Formula & Case & Theory & Remark & Result \\
\hline
third transition state in the aqueous cleavage of the Si-O bond of SiF3-OHf(OH)3 (a cluster model of a silicate of Hf) by OH⁻ & 3 further explicit waters, etchant at 1 mol/L, associative path; at this point: Si-O forms and H transfer & B3LYP-D4/C-PCM & - & Si-O bond distance (bond to the leaving group) 1.754 Å; imag. freq. (abs. value) 85 cm-1; silicon–oxygen separation along the forming bond 3.066 Å; angle θ between the incipient bond and the bond to the leaving group (LG) 82 ° \\
H$_{3}$PO$_{4}$-assisted Si-O hydrolysis step in aqueous etching of SiGe (modeled by the Si(GeH$_{3}$)$_{3}$-OH cluster) & 3 further explicit waters, etchant at 1 mol/L, an alternative to the lowest path found, direct path with no adduct & r2SCAN-D4/SMD//B3LYP-D4 & this method missed its lab check & ΔG‡ at 25 °C (maximum rise in G from the reactants or any prior minimum) 85.0 kJ mol⁻¹ \\
thermal ALD of Ni on Ni(111) from Ni(acac)2, then chd & doses: 10 Pa for 2 s then 100 Pa for 10 s, with 5 s purges, acac: acetylacetonate, chd: 1,3-cyclohexadiene & a mean-field microkinetic model on r2SCAN+rVV10//rev-vdW-DF2 (worse than guessing on published processes) & this model missed its lab check; the model has no sink for the precursor's carbon, so any that stays limits growth; no growth of Ni, with solid C favoured; that may be false, as this functional puts deposition too far uphill & net Ni loading per cycle at T = 100 °C 0.00 atoms/nm²; net Ni loading per cycle at T = 200 °C 0.13 atoms/nm² \\
amorphous gallium-zinc oxide (2:1 Ga:Zn) & O atom (bonded to 2 Ga and 2 Zn at 1.84 to 2.47 Å), defect-free, quenched sample 5 & HSE06 on r2SCAN geometries & such values missed their lab check; a learned potential made the glass & ¹⁷O C_Q 3.16 MHz \\